Calculated properties

r²SCAN+rVV10, from the Fermi surface predicts that LiLu₂Te₃ (Immm) has a mean free-carrier plasma frequency ω_pl of 3.50 eV.

r²SCAN gives HoFeCo(001) surface (Imma) a specific surface energy of 1.82 J/m2.

r²SCAN predicts that GdPt₂In₇ (I4/mmm) has a maximum atomic magnetic moment μ_max of 7.18 μ_B, a volume magnetization μ_0M of 0.00 T, a magnitude of the spin polarisation of the Fermi-level density of states of 0.00 % and an energy gain of the FM state over the most stable alternative spin configuration of -14 meV per magnetic atom.

r²SCAN gives ZrNi₅B₂ (Amm2) a formation energy per atom of -0.34 eV/atom.

HSE gives SrSi₄O₉ (P321) a net magnetization of 0.00 μ_B/atom.

r²SCAN+rVV10 gives MnCo₈ (I4/mmm) a maximum atomic magnetic moment μ_max of 3.43 μ_B, a volume magnetization μ_0M of 2.11 T, a magnitude of the spin polarisation of the Fermi-level density of states of 53 % and an energy gain of the FM state over the most stable alternative spin configuration of 88 meV per magnetic atom.

Boltzmann equation in r²SCAN, with W's mass set to 24.3 gives Mg3WN4 (Pmn21) (temperature: 300, grain: 20, mass of: W, mass: 24.3) an average lattice thermal conductivity at room temperature (BTE, r2SCAN) with the atomic mass of one element changed of 43.93 W/m-K, a lattice thermal conductivity along the most conductive direction at room temperature (BTE, r2SCAN, atomic mass of one element changed) of 47.27 W/m-K, a r2SCAN BTE phonon thermal conductivity κ_ph in the direction of poorest heat conduction at room temperature, with one element assigned a different mass of 40.09 W/m-K, a lattice thermal conductivity anisotropy κ_max/κ_min at room temperature with one element's mass changed (BTE, r2SCAN) of 1.18, an orientationally averaged lattice thermal conductivity κ_l at room temperature with monoisotopic elements and mass substitution on one species (Peierls–Boltzmann equation, r2SCAN) of 46.46 W/m-K and a mean relative phonon linewidth at room temperature (BTE, r2SCAN, one element's mass changed) of 0.63 %.

r²SCAN gives CaY₂O₄ (Fd3̄m) a net magnetization of 0.00 μ_B/atom.

Boltzmann equation in r²SCAN gives Gd₄AsSe₃ (I4/mmm) a relative coherence contribution to the lattice thermal conductivity at room temperature (BTE, r2SCAN) of 0.52 % and a mean relative phonon linewidth at room temperature (BTE, r2SCAN) of 1.00 %.

HSE gives WO₃ (P2₁/c) (temperature: 300) a lattice thermal conductivity along the c axis at room temperature (BTE, HSE06) of 5.16 W/m-K.

an optimally tuned hybrid (PBE-based, with a spin-orbit correction) predicts that ZnBe₂Se₃ (Cc) has a calculated E_g^dir − E_g (optimally tuned hybrid) of 0.44 eV.

r²SCAN gives the (10-14) surface of Sr3(BO3)2 (R-3c) a specific surface energy of 0.75 J/m2.

r²SCAN gives CaPrSi₃ (Cmcm) a density of 3.97 g/cm^3, an E_hull (compound itself excluded from the hull) of 83 meV per atom and a DOS at the Fermi level of 0.48 per eV per atom.

HSE06, on the structure from r²SCANh gives TiGe₂O₆ (P4₂/mnm) an ε_∞ (HSE06) of 4.54.

r²SCAN+rVV10 predicts that ZnSiAsP(110) surface (I2₁2₁2₁) has a specific surface energy of 1.01 J/m2.

r²SCAN gives LiIn5S8 (F-43m) a phononic thermal conductivity κ_ph parallel to the crystallographic a axis at room temperature from the BTE at the r2SCAN level of 3.90 W/m-K, a lattice thermal conductivity along the b axis at room temperature (BTE, r2SCAN) of 3.90 W/m-K, a phonon thermal conductivity along the c axis at room temperature from r2SCAN Boltzmann transport calculations of 3.90 W/m-K, a phonon mean free path at which the normalized cumulative κ_L reaches 0.5 (BTE with r2SCAN, T = 300 K) of 116.6 nm, an isotopically pure average lattice thermal conductivity at room temperature (r2SCAN, BTE) of 3.91 W/m-K and a relative weight of four-phonon processes in the scattering of heat-conducting phonons at room temperature (r2SCAN Boltzmann transport) of 8.3 %.

Meep, on r²SCAN predicts that Sc₄FeAl₃ (Im3̄m) has an extinction ratio of the wire-grid polariser at a wavelength of 193 nm of 21.2 dB and a transmission of the wire grid at 193 nm of 29 %.

HSE predicts that CdBeS2 (Pna21) has a calculated energy gap of 3.60 eV.

r²SCAN predicts that ZrV2O6 (Cm) (remark: the magnetic order is undecided) has a net magnetization of 0.22 μ_B/atom.

DD-r²SCANH with spin-orbit coupling predicts that Sr₃WO₆ (Fm3̄m) has a DD-r2SCANH minimum direct gap minus fundamental gap of 0.07 eV.

r²SCAN gives Ca₂CuAl₂ (Immm) a density of 2.86 g/cm^3, an E_hull (compound itself excluded from the hull) of 47 meV per atom, a cohesive energy of 3.30 eV/atom and a DOS at the Fermi level of 0.44 per eV per atom.

HSE06+D3 gives PbSnTeSe (R3m) a high-frequency dielectric constant ε_∞ of 28.73, a minimum optical phonon frequency at q = 0 of 40 cm-1 and a maximum phonon frequency ω_max at Γ (with NAC) of 148 cm-1.

r²SCAN gives Sc4SiS2 (Cmc21) a bulk modulus B_0 of 90 GPa.

r²SCAN gives Ho₄S₃(011̄8) surface (R3̄m) a specific surface energy of 0.79 J/m2.